PdSe in P42/mbc, interstitial Se / r2SCAN with HSE06 band edges (remark: further charges may be stable) / (+3/+4) level relative to the valence band maximum 0.10 eV / (+3/+4) level's depth below the conduction band minimum 0.81 eV / (+2/+3) level relative to the valence band maximum 0.36 eV / (+2/+3) level's depth below the conduction band minimum 0.56 eV / (+1/+2) level relative to the valence band maximum 0.65 eV / (+1/+2) level's depth below the conduction band minimum 0.27 eV
Cd$_3$BeS$_4$ in I$\bar{4}$2m, Li replacing Be (LiBe) / r2SCAN with HSE06 band edges / (−1/+1) level relative to the valence band maximum 0.33 eV / (−1/+1) level's depth below the conduction band minimum 2.38 eV